hydrogen interstitial defect in a-In-Mg-O, In/Mg = 5/1, sample #6, 145 atoms by HISS (remark: a learned potential made the glass; not checked against measurements) → conduction band minimum minus the (+1/-1) transition level from the lowest formation energy over sites in each charge state (only the hydride included for -1) -1.09 eV, thermodynamic (+1/-1) level measured downwards from the conduction band minimum, with the site optimized separately for each charge state -0.75 eV